DFT results

According to r2SCAN meta-GGA, zinc monoxide (R3m) has a strongest infrared line of 395 cm-1, a strongest infrared line's intensity of 666 km/mol, a total infrared intensity of 1011 km/mol and a highest polar longitudinal frequency of 564 cm-1. Experimentally, ZnO (wurtzite, P63mc) has a zone-centre LO phonon of 574 cm⁻¹ (A1, bulk, Raman).
At the r²SCAN+rVV10 and r²SCAN level, Au1 In1 Se3 Sn1 (Cmcm) shows a strongest infrared line of 161 cm-1, a strongest infrared line's intensity of 390 km/mol, a total infrared intensity of 1762 km/mol and a highest polar longitudinal frequency of 231 cm-1.
At the r²SCAN+U and HSE06 level, Ba3 Co2 O9 Ru1 (Cm) shows a strongest infrared line of 488 cm-1, a strongest infrared line's intensity of 2539 km/mol, a total infrared intensity of 12934 km/mol and a highest polar longitudinal frequency of 742 cm-1.
At the r²SCAN+rVV10 and r²SCAN level, BaLaAuSe3 (Cmcm) shows a strongest infrared line of 126 cm-1, a strongest infrared line's intensity of 421 km/mol, a total infrared intensity of 1234 km/mol and a highest polar longitudinal frequency of 198 cm-1.
At the r2SCAN meta-GGA level, AlSbO4 (Cmmm) shows a strongest infrared line of 487 cm-1, a strongest infrared line's intensity of 1614 km/mol, a total infrared intensity of 4828 km/mol and a highest polar longitudinal frequency of 842 cm-1.
At the r2SCAN meta-GGA level, As6 Hf4 O24 Sr1 (R-3) shows a strongest infrared line of 805 cm-1, a strongest infrared line's intensity of 8159 km/mol, a total infrared intensity of 30715 km/mol and a highest polar longitudinal frequency of 1033 cm-1.
According to r2SCAN meta-GGA, barium indium oxide (C2/m) has a strongest infrared line of 547 cm-1, a strongest infrared line's intensity of 909 km/mol, a total infrared intensity of 5896 km/mol and a highest polar longitudinal frequency of 633 cm-1.
At the PBEsol+U level, Ag1 Ba4 F10 (R-3m) shows a strongest infrared line of 184 cm-1, a strongest infrared line's intensity of 1213 km/mol, a total infrared intensity of 3378 km/mol and a highest polar longitudinal frequency of 448 cm-1.
At the r²SCAN+rVV10 and r²SCAN level, As2 K2 Si1 (Ibam) shows a strongest infrared line of 344 cm-1, a strongest infrared line's intensity of 815 km/mol, a total infrared intensity of 1200 km/mol and a highest polar longitudinal frequency of 407 cm-1.
According to r²SCAN+rVV10 and r²SCAN, In2 La1 Se4 Y1 (P2/m) has a strongest infrared line of 137 cm-1, a strongest infrared line's intensity of 618 km/mol, a total infrared intensity of 2504 km/mol and a highest polar longitudinal frequency of 209 cm-1.
According to r²SCAN+rVV10 and r²SCAN, Nb2 Se9 (C2/c) has a strongest infrared line of 73 cm-1, a strongest infrared line's intensity of 122 km/mol, a total infrared intensity of 511 km/mol and a highest polar longitudinal frequency of 325 cm-1.
At the r2SCAN meta-GGA level, Be2 O7 Rb2 Si2 (Pnn2) shows a strongest infrared line of 1055 cm-1, a strongest infrared line's intensity of 1900 km/mol, a total infrared intensity of 8887 km/mol and a highest polar longitudinal frequency of 1195 cm-1.